Calculated properties

## clean (110) surface of tungsten, surface W atom (bonded to 10 W, and to C and W of the adsorbate; 0.2 Å above the adsorbate-free surface's top heavy atom; one of 3 alike) beside reacted W(CO)6 (split into C5O5W (on W) and CO (on W)), coverage 0.88 per nm²
PBEsol ΔSCF on r2SCAN+rVV10 geometries results
remark: its lab check passed, but had no case like this; other products may be lower
core-level W 4f7/2 binding energy (from the Fermi level, calibrated to one measured line): 31.32 eV
core-level W 4f7/2 binding-energy shift (relative to the substrate's own line): -0.07 eV

## NH3 adsorbate on NH2/NH-terminated β-Si3N4(0001) (6.0 NH2 nm⁻², 6.0 NH nm⁻²), coverage 0.67 per nm², intact
RPBE-D3//r2SCAN+rVV10 results
remark: not checked against measurements
adsorption energy (negative if bound): -0.31 eV

## wurtzite AlN [P63mc], vacancy of N, net spin 0 μB at charge -1 and 1 μB at charge -2
DFT-r2SCAN results
remark: the spin is unsure; this method missed its lab check
transition level above valence band (-1/-2): 4.64 eV
transition level below conduction band (-1/-2): 0.27 eV

## a-InGaZnO (In:Ga:Zn = 4:2:3), O atom (bonded to 3 In and 1 Zn; 2.80 Å from the defect) at an O vacancy holding one H (charge +1; as H on metal; the missing O was bonded to 1 In, 1 Ga and 1 Zn; nearest metals Ga at 1.9 Å, Zn at 2.3 Å, In at 2.6 Å, Zn at 3.0 Å and In at 3.5 Å)
DFT-r2SCAN results
remark: not checked against measurements; a learned potential made the glass; without the cell's charged background, about 0.2 eV higher per unit of positive charge; with the core hole its sign may differ
initial-state O 1s binding-energy shift (relative to its element's mean in the defect-free film): 0.53 eV
initial-state O 1s binding-energy shift (relative to the same atom without the defect): 0.11 eV

## reaction RuF(OH)(g) + e⁻ → Ru(OH)(g) + F⁻(g)
ωB97M-V//ωB97X-D3(BJ) results
remark: not checked against measurements
thermochemical threshold energy at 0 K: 1.70 eV

## non-polar orthorhombic (Pbcn) Hf0.5Zr0.5O2 with Ga on 6.25% of the cation sites and F on 3.12% of the anion sites, stress-free, one quasi-random Hf15Zr15Ga2O62F2 cell
HSE06 on r2SCAN+rVV10 geometries results
remark: not checked against measurements
energy relative to the polar Pca21 phase: 12.2 meV per formula unit

## O_Si defect in the topmost plane of the Si-terminated (111) surface of CoSi2, O relaxes off the site
RPBE on rescaled rev-vdW-DF2 geometries results
remark: the same calculation in rev-vdW-DF2 missed its lab check on pure metals; the thin clean slab is slightly more stable with its upper planes slid; reference state: in this small cell a structure with slid planes lies lower
segregation energy (from the like site 6.1 Å deep, negative if this site is favored): -1.41 eV

## gas-phase dissociative ionization e⁻ + RuEt(CO) → RuEt⁺ (rearranged) + CO + 2 e⁻
PBE0-D3(BJ)//ωB97X-D3(BJ) results
remark: not checked against measurements
thermochemical threshold energy at 0 K: 9.15 eV

## the gas-phase ligand exchange Ni(CH2CHCH2)Cp + SiH3N(CH3)2 → Ni(N(CH3)2)Cp + SiH3CH2CHCH2
ωB97M-V//ωB97X-D3(BJ) results
remark: not checked against measurements
reaction enthalpy at 298 K: 87.4 kJ/mol
Gibbs energy of reaction at 100 °C and 1 bar: 73.6 kJ/mol
Gibbs energy of reaction at 200 °C and 1 bar: 70.4 kJ/mol
Gibbs energy of reaction at 300 °C and 1 bar: 67.3 kJ/mol
Gibbs energy of reaction at 400 °C and 1 bar: 64.2 kJ/mol

## Y-substituted wurtzite Al0.75Sc0.25N (2.08% cation-site substitution), stress-free, one quasi-random Al35Sc12YN48 cell
DFT-r2SCAN results
remark: the same calculation in r2SCAN+rVV10 missed its lab check
electromechanical coupling kt²: 14.8 %

## formation of [Ru(C4H3O4)(OH)(H2O)4]⁺ and H2O from [Ru(H2O)6]³⁺ and C4H2O4²⁻ in aqueous solution, ligand, in any protonation state: maleate
ωB97M-V/C-PCM//B3LYP-D4 with no outer waters results
remark: the same calculation in ωB97M-V/SMD missed its lab check
log10 of the binding constant at 25 °C: 42.6

## a-InGaZnO (In:Ga:Zn = 1:1:4), O atom (bonded to 1 In and 3 Zn; 3.97 Å from the defect) at an O vacancy holding one H (charge -1; as H on metal; the missing O was bonded to 1 In, 1 Ga and 2 Zn; nearest metals Zn at 1.6 Å, In at 1.6 Å, Zn at 2.1 Å, Zn at 2.4 Å and Ga at 2.9 Å)
HSE06 on r2SCAN geometries results
remark: such values missed their lab check; a learned potential made the glass; it may ionize in a larger cell; metals trap two of the electrons, and in HSE06 such forms are almost never as stable as charge +1
quadrupole coupling C_Q of ¹⁷O: 1.95 MHz

## oxygen vacancy with incorporated fluorine near the interface between amorphous HfO2 and the amorphous In2O3 beneath it, 0.0 Å into the amorphous HfO2 from interface 1
HISS results
remark: one site in one model; a lower structure may be missing; not checked against measurements
passivation reaction energy (negative if exothermic) exchanging atoms with F2 molecules (Fermi level at mid-gap of amorphous In2O3): -3.47 eV
passivation reaction energy (negative if exothermic) from HF, releasing 1/2 H2 (Fermi level at mid-gap of amorphous In2O3): -0.42 eV

## alpha-quartz silica, Ag_i, net spin 1 μB at charge 0 and 0 μB at charge -1, in a metastable form at charge -1
DD-r2SCAN results
remark: one charge is never the lowest (negative U); such values missed their lab check
relaxation energy (charge 0, from the geometry of charge -1): 1.46 eV
Huang Rhys factor (charge 0, from the geometry of charge -1): 38
effective phonon energy (charge 0, along the 0/-1 configuration coordinate): 32 meV
relaxation energy (charge -1, from the geometry of charge 0): 1.51 eV
Huang Rhys factor (charge -1, from the geometry of charge 0): 36
effective phonon energy (charge -1, along the 0/-1 configuration coordinate): 36 meV

## a-InGaZnO (In:Ga:Zn = 5:1:6), O atom (bonded to 4 In at 2.07 to 2.28 Å), defect-free, quenched sample 2
LAK on r2SCAN geometries results
remark: such values missed their lab check; a learned potential made the glass; the sign means little, as η is near 1
quadrupole coupling C_Q of ¹⁷O: 1.85 MHz

## vapor-phase elimination of atomic Cl from GaOCl to give GaO
r2SCAN-D4//ωB97X-D3(BJ) results
remark: not checked against measurements
bond dissociation energy at 0 K: 3.69 eV

## gallium nitride [P6_3mc, No. 186], wurtzite structure, in uniaxial strain normal to (11-20), lateral lattice held
HSE06 on r2SCAN geometries results
remark: on a coarse k-mesh that may miss the band edges
band gap (at r2SCAN's highest stress): 1.25 eV

## monoclinic zirconia [P2_1/c, No. 14], Co_Zr, in its lowest form at each charge
DFT-HSE06 results
remark: the supercell may bias an open shell's anisotropy; not checked against measurements
change in formation energy at a hydrostatic volume change of -1.5% (charge -2, Fermi level at the valence band top): 37 meV
change in formation energy at a hydrostatic volume change of +1.5% (charge -2, Fermi level at the valence band top): -8 meV
change in formation energy at -2% biaxial strain in the (001) plane (charge -2, Fermi level at the valence band top): 194 meV
change in formation energy at +2% biaxial strain in the (001) plane (charge -2, Fermi level at the valence band top): -143 meV
change in formation energy at -1% strain under uniaxial stress along [100] (charge -2, Fermi level at the valence band top): 80 meV
change in formation energy at +1% strain under uniaxial stress along [100] (charge -2, Fermi level at the valence band top): -78 meV

## gaseous GaH2(NEtMe), name: (ethylmethylamido)dihydridogallium
PBE0-D3(BJ)//ωB97X-D3(BJ) results
remark: not checked against measurements
adiabatic ionization energy: 7.64 eV

## B-tantalum pentoxide, Hf_Ta
DFT-r2SCAN results
unpaired electrons (charge +1): 0.0
unpaired electrons (charge 0): 1
unpaired electrons (charge -1): 0.0

## Re [P63/mmc], Al migration by the vacancy mechanism, on Re's site, paired with a vacancy of Re
PBEsol on r2SCAN geometries results
remark: the same calculation in r2SCAN missed its lab check on differences between solutes
activation energy of diffusion with equilibrium vacancies: 5.05 eV
activation energy of diffusion at a fixed vacancy concentration: 1.56 eV

## reaction AlCpCl2* → AlCl2* + (Cp)* on Al-terminated RuAl(100)
rev-vdW-DF2 results
remark: this method missed its lab check; the saddle has no imaginary mode on a rigid slab; close to its periodic image, so may depend on the cell's size; the saddle is mainly another motion than the bond's breaking
activation barrier from the adsorbed reactant: 0.71 eV
energy of the transition state relative to the gas-phase reactant: -1.74 eV

## a-InGaZnO (In:Ga:Zn = 1:1:2), O atom (bonded to 1 In and 2 Ga; 3.35 Å from the defect) at an O vacancy (charge +2; the missing O was bonded to 1 In, 1 Ga and 2 Zn; nearest metals Zn at 2.4 Å, Zn at 2.4 Å, Ga at 2.6 Å, Zn at 3.3 Å and Ga at 3.4 Å)
HSE06 on r2SCAN geometries results
remark: such values missed their lab check; a learned potential made the glass; includes a lasting rearrangement of the glass
quadrupole coupling C_Q of ¹⁷O: 5.10 MHz

## gaseous Sn(allyl), name: (allyl)tin
binary-encounter-Bethe (BEB) theory on Hartree-Fock orbitals with an ωB97M-V threshold results
remark: not checked against measurements
electron-impact ionization rate coefficient (Maxwellian electrons, kT = 2 eV): 1.9e-15 m³/s
electron-impact ionization rate coefficient (Maxwellian electrons, kT = 3 eV): 8.4e-15 m³/s
electron-impact ionization rate coefficient (Maxwellian electrons, kT = 5 eV): 3.3e-14 m³/s
electron-impact ionization rate coefficient (Maxwellian electrons, kT = 10 eV): 1.2e-13 m³/s

## Si–O bond cleavage in Si(OSiH3)(OH)2-OSiH3 (a cluster model of SiO2) by HF in aqueous solution, no further explicit waters, etchant at 1 mol/L, associative path
r2SCAN-D4/SMD//B3LYP-D4 results
remark: this method missed its lab check
Gibbs energy of the reactant complex relative to the separated reactants (25 °C): 6.2 kJ/mol
Gibbs energy of the first transition state relative to the separated reactants (Si-F forms and H transfer, 25 °C): 93.0 kJ/mol
Gibbs energy of the intermediate relative to the separated reactants (adduct, 25 °C): 5.6 kJ/mol
Gibbs energy of the second transition state relative to the separated reactants (Si-O breaks and H transfer, 25 °C): 85.6 kJ/mol
Gibbs energy of the product complex relative to the separated reactants (25 °C): -8.5 kJ/mol

## a-InGaZnO4 (cooling rate 3 K/ps), Zn atom (bonded to 4 O; 2.88 Å from the defect) at an O vacancy holding one H (charge +1; as H on metal; the missing O was bonded to 2 In, 1 Ga and 1 Zn; nearest metals Ga at 1.6 Å, Zn at 2.0 Å, In at 2.2 Å, In at 2.6 Å and Zn at 3.3 Å)
LAK on r2SCAN geometries results
remark: such values missed their lab check; a learned potential made the glass
quadrupole coupling C_Q of ⁶⁷Zn: 17.1 MHz

## a-InGaZnO (In:Ga:Zn = 3:2:1), O atom (neighbours In at 2.19 Å (which has 6 O), In at 2.19 Å (5 O), In at 2.23 Å (5 O), In at 2.50 Å (6 O), In at 2.54 Å (5 O); 2.64 Å from the defect) at interstitial H (charge -1; as H on metal; nearest metals In at 1.7 Å, In at 2.0 Å, Ga at 2.6 Å, Ga at 2.7 Å and Ga at 3.5 Å)
LAK ΔSCF on r2SCAN geometries results
remark: not checked against measurements; a learned potential made the glass; usually not the lowest form at this charge; without the cell's charged background, about 0.2 eV higher per unit of positive charge
core-level O 1s binding-energy shift (relative to its element's mean in the defect-free film): -0.19 eV

## elementary step CH2CHCHC* + * → CHCHCHC* + H* on Ir(211)
harmonic transition-state theory on RPBE//rev-vdW-DF2 results
log10 of the forward rate constant in s⁻¹ (200 °C): 8.4
log10 of the forward rate constant in s⁻¹ (300 °C): 9.2
log10 of the forward rate constant in s⁻¹ (400 °C): 9.7
log10 of the backward rate constant in s⁻¹ (300 °C, per site at unit coverages): 6.1

## Y-V co-doped m-ZrO2 (P21/c), 9.38 cat% Y and 9.38 cat% V, stress-free, one quasi-random Zr26Y3V3O64 cell
DFT (LDA) results
mean static permittivity (at fixed strain): 23.1
lowest principal static permittivity (at fixed strain): 18.5
middle principal static permittivity (at fixed strain): 24.6
highest principal static permittivity (at fixed strain): 26.1

## organosilicate glass (SiCOH) with two methyl groups to three Si (modelled as Si27C18O45H54), one Kr atom, at one cell's lowest site, centred 2.64 Å from the nearest atom of the undisturbed glass, closest contact Kr to H 2.87 Å
rev-vdW-DF2 on r2SCAN+rVV10 geometries results
remark: not checked against measurements; the glass is a bond-switching model
solution energy (from the free gas, negative if bound): -0.10 eV

## silver [Fm-3m, No. 225], diffusion of Ag-site Ru via Ag vacancies, path: the lowest for long-range travel
DFT-PBEsol results
remark: a rival form or path lies close; this method missed its lab check
migration volume (positive if pressure raises the barrier): 3.6 Å³
slope of the migration barrier with tensile biaxial strain in the (111) plane (minimum over orientations): -32 meV/%
slope of the migration barrier with tensile biaxial strain in the (111) plane (maximum over orientations): -27 meV/%
slope of the migration barrier with tensile strain under uniaxial stress along [100] (minimum over orientations): -78 meV/%
slope of the migration barrier with tensile strain under uniaxial stress along [100] (maximum over orientations): 33 meV/%

## isolated He⁰–Mn⁰ atom pair, lowest electronic state found, relative to the separate atoms
scalar-relativistic MP2 results
remark: not checked against measurements
interaction energy (0.6 Å apart): 73.45 eV
interaction energy (0.7 Å apart): 45.95 eV
interaction energy (0.8 Å apart): 29.46 eV
interaction energy (0.9 Å apart): 19.26 eV
interaction energy (1 Å apart): 12.85 eV
interaction energy (1.1 Å apart): 8.800 eV